Calculated properties

| Crystal | Symmetry | System | Theory | Remark | Result |
|---|---|---|---|---|---|
| CaBiS₂Br (010) surface | #12 | film thickness 4.0 Å | HSE06 | - | mean nearest-neighbor separation 2.624 Å; film thickness t from the outermost nuclear positions 3.113 Å; shortest nearest-neighbor distance 2.510 Å |
| Ba₂Sr₃Pd | #71 | - | r²SCAN | - | calculated band gap 0.00 eV |
| V₂ZnN | #166 | neutral vanadium on the Zn site, supercell size: 28 atoms, reference: pure elements | HSE06 | doubtful: it includes the strain energy of another functional's geometry | formation enthalpy -0.53 eV |
| Ti₂CO | #123 | - | r²SCAN | - | mass per unit volume 5.190 g/cm3; mean nearest-neighbor separation 2.147 Å; mean interatomic distance between carbon and its 6 nearest neighbouring atoms 2.147 Å; mean interatomic distance between oxygen and its 6 nearest neighbouring atoms 2.147 Å |
| Na₃Ba₃AsSb₂ (10-10) surface | #189 | film thickness 7.2 Å | HSE06 | - | mean nearest-neighbor separation 3.233 Å; film thickness t from the outermost nuclear positions 5.787 Å; shortest nearest-neighbor distance 3.119 Å |
| Ta₅Mo₂ | - | slab model of the (001) surface, parent-cubic {310} orientation, thickness of about 14 Å, with replacement of the outermost tantalum by vanadium | LDA | - | mean density of states in a window of roughly ±0.2 eV centred on EF 0.915 states/eV per atom |
| SrSeO4 | Cmcm | (100) surface, 11.2 Å film | MACE-MPA-0 (machine-learned potential) | - | specific surface energy 0.32 J/m² |
| MgNb₂S₄ | #58 | - | PBEsol | - | calculated widest DOS gap near the Fermi level EF 0.424 eV; calculated E_LUMO − E_HOMO 0.424 eV |
| Ni₃CdO₇ | #148 | - | GAM | doubtful | directionally averaged hole effective mass (harmonic mean) 8.595 mₑ |
| AgHg2AlSe4 | I-42m | - | r²SCAN | - | cell length a 6.095 Å; unit-cell parameter c 11.63 Å |
| Ba₅Sr₄Mg (101) surface | #123 | film thickness 17.2 Å | r²SCAN | - | calculated band gap 0.00 eV |
| Ti₆ZnBi | #200 | Pb atom occupying a Bi lattice site, 1-in-4 replacement | PBEsol | - | substitution energy 0.18 eV |